formula; space group; system; theory; remark; result
SmAu2Ge2; P21/m; -; the free ion's multiplets; -; μ_eff (free f ion, 300 K) 1.6 Bohr magnetons
CoSeO3·H2O; P2_1; double counting: following, kelvin: 600; PBEsol+DMFT at 600 K, paramagnetic; -; "computed energy gap of the paramagnetic state from dynamical mean-field theory 4.2 eV; largest PM-state long-lived site magnetic moment along one axis calculated with DMFT 2.9 Bohr magnetons; largest equal-time local moment ⟨m_z²⟩^(1/2) from dynamical mean-field theory (DMFT) 2.90 Bohr magnetons"
InMnNaS3; P6_3mc; -; r2SCAN; -; "E(trial's own order) − E(lowest order found, collinear or not) 17.4 meV per magnetic atom; energy lowering due to spin noncollinearity with the structure frozen 17.5 meV per magnetic atom; angle between the closest noncollinear magnetic moments 120 deg; energy gain of noncollinear order over the lowest collinear state 16.1 meV per magnetic atom; noncoplanar stabilization energy relative to the most stable coplanar or collinear spin configuration 0.0 meV per magnetic atom; stabilisation of the most favourable collinear or non-collinear magnetic structure with respect to FM 151 meV per magnetic atom"
H2NiO3Sr3; P4/mmm; -; r2SCAN; -; net magnetization 0.0 μB/atom
N3Na3U; Pm-3m; -; PBE; -; heat of formation -0.5 eV/atom
B2CrTa2; P4/mbm; -; r2SCAN; -; bulk elastic modulus 296 GPa
Ba2MoO6Zr; P4_2/mmc; -; a study of an altermagnet's splitting in HSE06 (with r2SCAN+U's k-mesh correction); from a coarse k-mesh; average altermagnetic spin splitting (HSE06) 0.033 eV
Cs2HfTe6Zr; Fm-3m; -; r2SCAN; -; net magnetization 0.0 μB/atom
delafossite CuO2Y; R-3m; -; DD-r2SCANH with spin-orbit coupling; -; E_g^dir − E_g (DD-r2SCANH) 0.09 eV
NaTlSe2; I-42d; -; r2SCAN+rVV10; -; cell volume per atom 31 Å³ per atom
MnN2; C222; -; r2SCAN; -; cell volume per atom 13 Å³ per atom
FO2Ta; P2_1/c; -; r2SCAN+rVV10; -; "crystal density 7.86 g cm⁻³; energy above the lowest-energy combination of other phases 37 meV/atom; E_coh per atom 6.97 eV/atom"
Ag2BS4Y; I-42m; -; HSE06; -; computed band gap 0.9 eV
F6TiV; Fm-3m; -; r2SCAN; -; cell volume per atom 15 Å³ per atom
K3NbO10Sc4; P1; -; r2SCAN+rVV10; -; "crystal density 3.40 g cm⁻³; E_coh per atom 6.26 eV/atom"
AsBr5Mg2Mn2; P-3m1; -; r2SCAN+U+rVV10; -; "crystal density 4.13 g cm⁻³; energy above the lowest-energy combination of other phases 31 meV/atom"
B4Ir5La; P2/m; -; PBE; -; net magnetization 0.0 μB/atom
MnPdGa; P63/mmc; -; r2SCAN; -; net magnetization 1.3 μB/atom
C2MnN2; P4_2nm; -; r2SCAN; -; "maximum altermagnetic splitting ΔE_max 0.04 eV; altermagnetic (AM) stabilisation energy ΔE = min(E_non-AM) − min(E_AM) 0.2 meV per magnetic atom"
AlAuNb5Ni; Fmmm; -; r2SCAN; -; "crystal density 9.25 g cm⁻³; energy above the lowest-energy combination of other phases 58 meV/atom; E_coh per atom 5.67 eV/atom; total DOS at the Fermi energy 0.88 per eV per atom"
CsK2As; Fm-3m; -; HSE06; -; computed direct band gap 1.57 eV
FeLi2O8W2; P-1; -; r2SCAN+U; -; "crystal density 6.79 g cm⁻³; energy above the lowest-energy combination of other phases -8 meV/atom"
Be4RuSc; P-6m2; no spin; r2SCAN; -; "modulus of rigidity (G) 59 GPa; tensile modulus 152 GPa"
LaBiS3; P21/m; -; a learned potential, which relaxed it where DFT didn't; -; "volume V from ML-potential-only geometry optimization 25.66 Å³ per atom; MLIP formation energy of the MLIP-relaxed structure -1.370 eV/atom; distance to the convex hull for the structure optimised solely with a machine-learnt potential 47 meV/atom"